DFT results

amorphous InGaZnO4 (cooled at 270 K/ps), In atom (neighbours O at 2.11, 2.16, 2.21 and 2.23 Å; nearest metal Zn at 2.86 Å; 3.44 Å from the defect) with the most spin in its sphere at an O vacancy holding one H (charge 0; as H on metal; the missing O was bonded to 1 In and 2 Ga; nearest metals Ga at 1.7 Å, Ga at 1.7 Å, Zn at 2.9 Å, In at 3.4 Å and Zn at 3.5 Å) / HSE06 on r²SCAN geometries (remark: a learned potential made the glass; this form is never the stable one in HSE06) / s-projected atomic spin population (PAW sphere): 0.143 electrons / p-electron spin moment of the atom within its PAW sphere: 0.073 electrons / local d spin magnetization in the PAW sphere: 0.011 electrons